DFT results

Within r2SCAN, an In atom (bonded to 5 O; to 6 O without the defect; 3.66 Å from the defect) at an O vacancy holding two H (charge 0; as two H on metals; the missing O was bonded to 2 In and 2 Zn; nearest metals In at 2.0 Å, Zn at 2.2 Å, In at 2.3 Å, Zn at 2.5 Å and Zn at 3.5 Å) in reduced-density amorphous InGaZnO$_{4}$ (ρ = 5.53 g cm⁻³) (remark: not checked against measurements; a learned potential made the glass; with the core hole its sign may differ) is found to have an In 1s XPS binding energy shift (initial-state approximation) referenced to the mean of all In sites in the defect-free film of -0.30 eV and a defect-induced initial-state shift in the In 1s binding energy of the same atom of 0.09 eV.